Within PET-OMAD-S (machine-learned potential), monoclinic Au₈Sn₂SiGeSb₄ (space group C2/m, monoclinic) (remark: doubtful: it relaxed to a cell whose proportions differ from the given one's by over 8%) is found to have a ΔEf of 0.00 eV atom⁻¹.
CdSbSe2I (space group C2/m) was studied in rev-vdW-DF2 (remark: doubtful: it includes the strain energy of another functional's geometry), where its ΔEf equals -0.51 eV atom⁻¹.
Au3Sn2 (space group Fdd2) was studied in PBEsol, where its ΔEf equals -0.15 eV atom⁻¹.
Within r²SCAN, monoclinic intermetallic VCo₃Ni₂ (space group C2/m, monoclinic) (remark: doubtful) is found to have a ΔEf of -0.05 eV atom⁻¹.
Ca3IrAl3Si2 (space group P-62m) was studied in PBEsol, where its ΔEf equals -0.58 eV atom⁻¹.
tetragonal intermetallic Mn₄NiPd₅Cu₂ (space group I4/mmm, tetragonal) was studied in PBEsol, where its ΔEf equals -0.10 eV atom⁻¹.
orthorhombic LaTe₂S (space group Cmcm, orthorhombic) was studied in r2SCAN+D3(BJ), where its ΔEf equals -1.54 eV atom⁻¹.
orthorhombic ordered Cd₀.₇₅Hg₀.₂₅O (space group Pmn2₁, orthorhombic) was studied in PBEsol, where its ΔEf equals -0.82 eV atom⁻¹.
NiTeS2 (space group R-3m) was studied in PBEsol, where its ΔEf equals -0.23 eV atom⁻¹.
Within LDA, monoclinic MgY₂Te₄ (magnesium yttrium telluride) (space group C2/m, monoclinic) (remark: doubtful: it includes the strain energy of another functional's geometry) is found to have a ΔEf of -1.24 eV atom⁻¹.
Within PBEsol, hexagonal intermetallic Ag₁₂Al₅Ga (space group P-62m, hexagonal) is found to have a ΔEf of -0.11 eV atom⁻¹.
tetragonal Cs₂HfCl₅I (space group I4mm, tetragonal) was studied in r²SCAN, where its ΔEf equals -2.21 eV atom⁻¹.
cubic intermetallic TiPtCu₄ (space group F-43m, cubic) was studied in LDA, where its ΔEf equals -0.29 eV atom⁻¹.
Within SevenNet-0 (machine-learned potential), tetragonal Ga₂GeS (space group I-42d, tetragonal) is found to have a ΔEf of -0.31 eV atom⁻¹.
Within HSE06, CoPd2GeSb7 (space group P1) (remark: doubtful: it includes the strain energy of another functional's geometry) is found to have a ΔEf of -0.12 eV atom⁻¹.
Within BEEF-vdW, tetragonal intermetallic VPt₄ (space group I4/m, tetragonal) (remark: doubtful: it includes the strain energy of another functional's geometry) is found to have a ΔEf of -0.32 eV atom⁻¹.
SrRuOsO6 (space group P312) was studied in mBEEF (remark: doubtful: it includes the strain energy of another functional's geometry), where its ΔEf equals -1.63 eV atom⁻¹.
Within r²SCAN, monoclinic Hg₂Zn₇CdS₄Se₆ (space group Cm, monoclinic) is found to have a ΔEf of -0.72 eV atom⁻¹.
Within PET-MAD-S 1.6 (machine-learned potential), monoclinic intermetallic Pt₂Ag (space group P2₁/m, monoclinic) is found to have a ΔEf of -0.02 eV atom⁻¹.
trigonal intermetallic Ru₁₁Rh₃ (space group P3m1, trigonal) was studied in r²SCAN, where its ΔEf equals 0.01 eV atom⁻¹.
Within MS-B86bl, cubic Cr₂₃C₆ (chromium carbide) (space group Fm-3m, cubic) is found to have a ΔEf of 0.06 eV atom⁻¹. Experimentally, it has a formation enthalpy of -87.2 kcal/mol (298 K).
orthorhombic intermetallic TiTaMo₂ (space group Cmcm, orthorhombic) was studied in r2SCAN+SOC, where its ΔEf equals -0.10 eV atom⁻¹.
Mg5Rh6Bi (space group Cmmm) was studied in HSE06 (remark: doubtful: it includes the strain energy of another functional's geometry), where its ΔEf equals -0.66 eV atom⁻¹.
Within r²SCAN, orthorhombic ordered ZnS₀.₂Te₀.₈ (space group Imm2, orthorhombic) is found to have a ΔEf of -0.62 eV atom⁻¹.
tetragonal Ta₄N₅ (tantalum nitride) (space group I4/m, tetragonal) was studied in MACE-MPA-0 (machine-learned potential), where its ΔEf equals -1.13 eV atom⁻¹.
orthorhombic TiSi (titanium monosilicide) (space group Cmmm, orthorhombic) was studied in r²SCAN (remark: doubtful: a label or description may not fit the structure that was computed), where its ΔEf equals -0.53 eV atom⁻¹. As measured, TiSi (orthorhombic, Pnma) has a formation enthalpy of -39.2 kcal/mol.
Within PBEsol, orthorhombic Ba₂La₆Te₃S₅ (space group Imm2, orthorhombic) is found to have a ΔEf of -1.86 eV atom⁻¹.
rhombohedral intermetallic Sc₄PdNi₃ (space group R-3m, rhombohedral) was studied in r²SCAN, where its ΔEf equals -0.59 eV atom⁻¹.
Within BLYP, AgAu8Cu6 (space group R-3) (remark: doubtful: it includes the strain energy of another functional's geometry) is found to have a ΔEf of 0.14 eV atom⁻¹.
monoclinic Lu₄Te₃S₃O (space group C2, monoclinic) was studied in LDA (remark: doubtful: it includes the strain energy of another functional's geometry), where its ΔEf equals -1.86 eV atom⁻¹.
hexagonal V₄AuC₃ (vanadium gold carbide) (space group P6₃/mmc, hexagonal) was studied in HSE06, where its ΔEf equals -0.55 eV atom⁻¹.
rhombohedral intermetallic MgScPd₄Sn₂ (space group R-3m, rhombohedral) was studied in r2SCAN+SOC (remark: doubtful: it includes the strain energy of another functional's geometry), where its ΔEf equals -0.77 eV atom⁻¹.